orthorhombic ditungsten carbide, dilute As impurity; DFT (r2SCAN); E_sol(As): 3.75 eV; solution enthalpy ΔH_sol of As at the solid solubility limit: 3.91 eV; As solute misfit volume ΔV: 3.8 Å3
Cu3La (R-3m, #166); DFT (r2SCAN); average volume per atom: 17 Å³ per atom
Hf5Sb2V (I4/mcm, #140); DFT (r2SCAN); bulk elastic modulus: 113 GPa
orthorhombic silicon disulfide; HSE06+D3; computed E_gap: 3.8 eV
ordered Ga1.75Al0.25O3 (P-1, #2); HSE06 with spin-orbit coupling where it matters, at 300 K; density of states effective mass for electrons m_de with the HSE06 hybrid functional: 0.29 m_e
Be3Ti2Zn (P6_3/mmc, #194), (10-10) slab; DFT (r2SCAN); surface energy: 2.3 J/m2
BaCs7Ge4Hg4Te16 (C2, #5); HSEsol; computed E_gap: 0.0 eV
Ba2(CN2)I2 (C2/m); the study of doping limits (r2SCAN, against HSE06's band edges); n-type dopability limit below the conduction-band minimum (CBM): 0.38 eV; Fermi-level limit for hole doping, measured upward from the top of the valence band: 2.22 eV
ordered InAs0.875P0.125 (F-43m, #216), B in an interstitial position; r2SCAN+rVV10; relaxation volume of one B interstitial: 29.6 Å3; ΔM_tot of the cell on adding one B atom: 0.00 μ_B
MnSe8Ti3 (R-3m, #166); r2SCAN+rVV10; E_form: -1.1 eV atom⁻¹
CuNaSe3Zr (Pnma, #62); DFT (r2SCAN); magnetic moment: 0.0 Bohr magnetons per atom
Hg2Ir2O7 (Fd-3m, #227), neutral missing O atom; DFT (r2SCAN); M_tot(with vacancy) − M_tot(pristine): -6.52 μ_B